{"formula": "HF on α-cristobalite SiO2 (101) with 4.9 NH2 per square nanometre", "case": "coverage 0.61 per nm², intact", "xc": "r2SCAN+rVV10", "remark": "the surface is metastable, as it has a lower form", "shortest hydrogen bond donated by the adsorbate's F-H group, H···N distance [Å]": 1.50, "largest change in fluorine-hydrogen bond length on adsorption [Å]": 0.092}